Rb4ClF3 [Cmmm]; HSE06; calculated bandgap 6.68 eV